Calculated properties

| Crystal | Theory | Remark | Cahill-Pohl minimum thermal conductivity at 300 K [W/m-K] | Cahill-Pohl minimum thermal conductivity at high temperature [W/m-K] | Longitudinal speed of sound [km/s] | Shear wave velocity [km/s] |
|---|---|---|---|---|---|---|
| melt-quenched amorphous Ge–Se–S (19 at.% Ge, 49 at.% Se and 32 at.% S) | r²SCAN+rVV10 | a learned potential made the glass; its conductivities tend to be high | 0.25 | 0.26 | 2.11 | 1.14 |
| melt-quenched amorphous hafnium germanium oxide (Ge/(Hf+Ge) = 0.26) | r²SCAN+rVV10 | a learned potential made the glass | 0.91 | 1.0 | 4.65 | 2.52 |
| amorphous Si92Al8 oxide | r²SCAN+rVV10 | a learned potential made the glass; the cells have voids | 1.1 | 1.2 | 6.02 | 3.68 |
| amorphous As17Se58Te13S12 | r²SCAN+rVV10 | a learned potential made the glass; its conductivities tend to be high | 0.25 | 0.25 | 2.10 | 1.12 |
| melt-quenched amorphous (In0.52Ga0.48)2O3 | r²SCAN+rVV10 | a learned potential made the glass | 0.95 | 1.1 | 5.05 | 2.63 |
| amorphous C63B20N17 at 2.877 g/cm³ | r²SCAN+rVV10 | a learned potential made the glass | 1.9 | 4.5 | 13.7 | 7.86 |
| melt-quenched amorphous niobium tantalum oxide (Ta/(Nb+Ta) = 0.49) | r²SCAN+rVV10 | a learned potential made the glass | 0.77 | 0.83 | 4.18 | 2.37 |
| melt-quenched amorphous hafnium aluminum zirconium oxide (Al/(Hf+Al+Zr) = 0.12, Zr/(Hf+Al+Zr) = 0.12) | r²SCAN+rVV10 | a learned potential made the glass | 0.96 | 1.1 | 4.93 | 2.62 |
| amorphous Hf67Si28Al5 oxynitride with 50% N | r²SCAN+rVV10 | a learned potential made the glass | 0.98 | 1.1 | 5.19 | 2.81 |
| melt-quenched amorphous Ge–As–Sb–Te (11 at.% Ge, 6 at.% As, 12 at.% Sb and 71 at.% Te) | r²SCAN+rVV10 | a learned potential made the glass; its conductivities tend to be high | 0.24 | 0.24 | 2.25 | 1.20 |
| melt-quenched amorphous Hf-Al-La-O-N (cation ratio Hf:Al:La = 90:5:5, N/(N+O) = 0.5) | r²SCAN+rVV10 | a learned potential made the glass | 0.92 | 1.0 | 4.97 | 2.58 |
| melt-quenched amorphous Si–C–O–H (44 at.% Si, 26 at.% C, 6 at.% O and 24 at.% H, 2.116 g/cm3) | r²SCAN+rVV10 | a learned potential made the glass | 1.3 | 1.6 | 7.11 | 4.37 |